DFT results

compound	symmetry	functional	result
Mn1 Pd14 Sb1	P4/mmm	r2SCAN meta-GGA	crystal elongation from the Wulff construction 1; flatness of the minimum-surface-energy crystal shape 1.003; weighted surface energy of the Wulff shape 1.50 J m-2; formation energy at a particle size of 5 nm -0.025 eV atom⁻¹
Mg1 N6 Sc5	C2/m	r2SCAN meta-GGA	crystal elongation from the Wulff construction 1; flatness of the minimum-surface-energy crystal shape 1.001; dominant facet family's share of the equilibrium crystal shape (ECS) area 67 %; weighted surface energy of the Wulff shape 1.31 J m-2; formation energy at a particle size of 5 nm -1.725 eV atom⁻¹; sphericity Ψ of the equilibrium particle shape 0.81